clean Al(111) surface, O atom (bonded to C and Si; O-C 1.44 Å, O-Si 1.61 Å; one of 2 alike) of intact adsorbed Si(OEt)4, coverage 0.91 per nm² | r2SCAN+rVV10 | height above the topmost non-hydrogen atom of the adsorbate-free surface: 4.4 Å
fluorinated monoclinic HfO2(001), with 7.6 bridging F per nm², F atom (bonded to Hf of the surface; F-surface Hf 1.90 Å) of reacted NF3 (split into NO (with O from the slab, with no bond to the surface) and 3 × F (on Hf)), coverage 0.95 per nm² | r2SCAN+rVV10 (remark: one of several forms of this termination; the surface is metastable, as it has a lower form; other products may be lower) | height above the topmost non-hydrogen atom of the adsorbate-free surface: 0.8 Å